r2SCAN+rVV10 predicts that P4/mmm CoPt(101) on P6<sub>3</sub>/mmc Mg(0001) has an ideal work of separation of 2.98 J/m², a minimum interfacial distance of 2.51 angstrom and a contact potential difference of 1.15 eV.

r2SCAN+rVV10 predicts that I4/mmm Sr<sub>2</sub>ZnN<sub>2</sub>(110) on P2<sub>1</sub>/m TiS<sub>3</sub>(001) has an ideal work of separation of 0.595 J/m², a minimum interfacial distance of 3.13 angstrom and an interfacial dipole of -1.84 eV.